compound  space group  system  functional  change in total cell magnetization due to one vacancy [Bohr magnetons]
La<sub>2</sub>WN<sub>3</sub>  C2/m  neutral N vacancy  r2SCAN meta-GGA  0.94